DFT results

Formula, Space group, Case, Theory, me* [m_0]
MgB4, "Pnma, #62", "(100) plane strained biaxially by +2.4%, remaining dimensions unchanged", HSE06 hybrid DFT, 0.43